{"formula": "bare monoclinic-phase HfO₂(-111)", "case": "reaction AlMe2* → AlMe* + Me* (further dissociation; following AlMe3 → AlMe2* + Me*; the grafted Al is bonded to two O of the surface), 1.31 nm² supercell", "xc": "rev-vdW-DF2//r²SCAN+rVV10", "remark": "not checked against measurements", "barrier height ΔE‡ [eV]": 0.85, "activation barrier for the reverse reaction [eV]": 0.01}
{"formula": "α-cristobalite SiO2(101) with 4.9 single silanols per nm²", "case": "reaction B-O-H* + AlMe3 → B-O-AlMe2* + CH4 (next cycle's ligand exchange; following O-H* + BCl3 → O-BCl2* + HCl and then O-BCl2* + H2O → O-BCl(OH)* + HCl and then O-BCl(OH)* + H2O → O-B(OH)2* + HCl; the grafted B is bonded to one O of the surface), 1.63 nm² cell", "xc": "HSE06-D3(BJ)//r²SCAN+rVV10", "remark": "r2SCAN+rVV10 missed its lab check on barriers; other bonds change too", "E(TS) − E(adsorbed products) [eV]": 2.39}